{"compound": "AuInSSe", "space_group": "P3m1", "method": "r2SCAN+D3(BJ)", "remark": "doubtful: it includes the strain energy of another functional's geometry", "heat of formation [eV atom⁻¹]": -0.3}
{"compound": "SiGe5C2", "space_group": "P3m1", "method": "rev-vdW-DF2", "heat of formation [eV atom⁻¹]": 0.4}